Computed values

We ran a collision-limit estimate on CCSD(T)//PBE0-D3(BJ) on the gas-phase reaction B(NMe2)(OH)2 → B(NMe2)(OH) + OH (remark: not checked against measurements) and found that its log10 of an upper bound on the high-pressure rate constant in s⁻¹ (200 °C) is -47.2, its log10 of an upper bound on the high-pressure rate constant in s⁻¹ (300 °C) is -35.7 and its log10 of an upper bound on the high-pressure rate constant in s⁻¹ (400 °C) is -27.6.